Calculated properties

Task: estimate the r²SCAN+rVV10 result for hexagonal YGa2(10-11)/orthorhombic CaSnO3(001).
Answer: shortest interfacial contact distance 1.93 angstrom and interface dipole 0.611 eV

Q: What does r²SCAN+rVV10 with HSE06 band edges give for Pnma Pd3B(010) on P63mc AlN(11-20) (remark: this method failed a lab check: a barrier's change between two metals on one substrate)?
A: The Ec − EF at the interface is 3.17 eV and the EF − Ev at the interface is 2.48 eV.

Q: What does HSE06 with spin–orbit coupling give for In0.3125Ga0.6875As/GaAs0.875Sb0.125 on In0.375Al0.625As(001)?
A: The Ec(GaAs0.875Sb0.125) - Ec(In0.3125Ga0.6875As) is 0.188 eV, the Ev(In0.3125Ga0.6875As) - Ev(GaAs0.875Sb0.125) is -0.172 eV, the computed bandgap of In0.3125Ga0.6875As is 0.719 eV and the computed bandgap of GaAs0.875Sb0.125 is 0.734 eV.

Task: estimate the DFT (r2SCAN) result for the (131) surface of Zr3P in Cmcm.
Answer: work function φ 3.44 eV

Q: What does r²SCAN+rVV10 with HSE06 band edges give for tetragonal In(101) on hexagonal CdSe(0001)A (remark: this method failed a lab check: a barrier's change between two metals on one substrate)?
A: The Ec − EF at the interface is 0.248 eV and the EF − Ev at the interface is 1.21 eV.

Q: What does r²SCAN+rVV10 with HSE06 band edges give for P63/mmc Lu(10-10) on Fm-3m LiF(100) (remark: this method failed a lab check: a barrier's change between two metals on one substrate)?
A: The Ec − EF at the interface is 4.03 eV and the EF − Ev at the interface is 7.82 eV.

Q: What does r²SCAN+rVV10 give for hexagonal Hf(0001)/cubic CeO2(111) (remark: this method failed a lab check: work of separation)?
A: The interface separation energy is 3.20 J/m².

Task: estimate the r²SCAN+rVV10 result for cubic Rh(110)/cubic Ca3BiN(110) (remark: this method failed a lab check: work of separation).
Answer: interface separation energy 2.47 J/m²

Q: What does r²SCAN+rVV10 give for cubic Pt(111)/tetragonal CaWO4(101) (remark: this method failed a lab check: work of separation)?
A: The interface separation energy is 0.798 J/m².

Task: estimate the r²SCAN+rVV10 result for cubic MgO(100)/cubic ZnAl2O4(100).
Answer: shortest interfacial contact distance 1.84 angstrom and interface dipole -1.58 eV

Task: estimate the r²SCAN with hybrid band edges result for the interface between a-TaTbO4 and 4H-SiC (remark: a learned potential made the glass; 4f levels left out).
Answer: Ev(4H-SiC) - Ev(TaTbO4) 2.50 eV

Q: What does DFT (r2SCAN) give for Nb2CS MAX phase in P63/mmc?
A: The average volume per atom is 13.8 Å3/atom.

Task: estimate the r²SCAN+rVV10 result for Fm-3m SrS(100) on Pnnm FeAs2(010), fit 2.
Answer: interface separation energy 0.415 J/m², shortest interfacial contact distance 3.04 angstrom and interface dipole -0.910 eV

Q: What does DFT (r2SCAN) give for rock-salt zirconium nitride in Fm-3m?
A: The net spin moment is 0.00 μB per atom.

Task: estimate the r²SCAN+rVV10 result for cubic Ir(111)/cubic YZn(110).
Answer: interface separation energy 4.41 J/m², shortest interfacial contact distance 2.50 angstrom and CPD 1.86 eV

Q: What does r²SCAN+rVV10 with HSE06 band edges give for an orthorhombic SrHfO3(010)/cubic UO3(100) junction?
A: The Ev(SrHfO3) - Ev(UO3) is -1.51 eV and the Ec(SrHfO3) - Ec(UO3) is 1.90 eV.